Simulation summary

Compound, Space group, Case, Method, Result
Li4(OH)3Br, P2_1/m, electron carriers, HSE06 with spin–orbit coupling, Seebeck coefficient at 900 K (doping 1e+18 per cm³) -561 μV/K; Seebeck coefficient at 900 K (doping 1e+19 per cm³) -364 μV/K; Seebeck coefficient at 900 K (doping 1e+20 per cm³) -178 μV/K
ZrRhGe, Pnma, -, DFT (r2SCAN), superconducting temperature at other mu star (0.10) 4.3 K; superconducting temperature at other mu star (0.16) 1.9 K